Calculated properties

scalar-relativistic PBE0 run on an isolated pair of neutral Si and Pb atoms, lowest electronic state found, relative to the separate atoms (remark: not checked against measurements) finished: two-body interaction energy at 0.6 Å separation = 955.4 eV, two-body interaction energy at 0.7 Å separation = 577.6 eV, two-body interaction energy at 0.8 Å separation = 355.1 eV, two-body interaction energy at 0.9 Å separation = 219.5 eV